{"compound": "KTlTiF6", "space_group": "P3m1", "method": "SCAN", "K2TiF6–Tl2TiF6 mixing energy (P-3m1 endmembers as reference) [meV atom⁻¹]": 5.812}